Calculated properties

AM05 gives Mg$_{2}$ZnCdS$_{3}$Se in No. 123 a volume of 18.9 Å³ per atom.
MACE-MPA-0 (machine-learned potential) gives ZnGe$_{2}$O$_{5}$ in No. 15 a volume of 11.8 Å³ per atom.
HSE06 gives InGa$_{3}$BP$_{5}$ in No. 160 a volume of 19.6 Å³ per atom.
PBEsol gives CoPd in No. 11 a volume of 12.7 Å³ per atom.
r2SCAN+D3(BJ)-ATM+SOC predicts that CuIn$_{2}$ in No. 225 has a volume of 20.5 Å³ per atom.
PET-OMat-S+D3(BJ) (machine-learned potential) predicts that GaAlSeS in No. 156 has a volume of 22.8 Å³ per atom.
r2SCAN gives Zr$_{4}$CuSe$_{4}$S$_{4}$ in No. 216 a volume of 22.6 Å³ per atom.
PBEsol predicts that Cu$_{2}$ZnGeTeSe$_{3}$ in No. 8 has a volume of 22.7 Å³ per atom.
PBEsol predicts that MgBeSe$_{2}$ in No. 156 has a volume of 21.3 Å³ per atom.
PBEsol predicts that Hf$_{2}$PdAg$_{3}$ in No. 99 has a volume of 17.5 Å³ per atom.
r2SCAN+rVV10 predicts that Zr2CoSi2 in C2/m has a volume of 15.8 Å³ per atom.
PBEsol predicts that Ti$_{3}$CrMn$_{4}$ in No. 123 has a volume of 12.2 Å³ per atom.
MACE-MPA-0 (machine-learned potential) gives In3Au2SbP4 in Cm a volume of 21.1 Å³ per atom.
r2SCAN+rVV10 gives Nb$_{2}$NiGe$_{2}$ in No. 12 a volume of 15.0 Å³ per atom.
PET-OMat-S (machine-learned potential) gives Mg$_{3}$Y$_{4}$Co$_{2}$ in No. 10 a volume of 23.9 Å³ per atom.
PBEsol gives Pb$_{3}$Nb$_{2}$O$_{8}$ in No. 166 a volume of 15.9 Å³ per atom.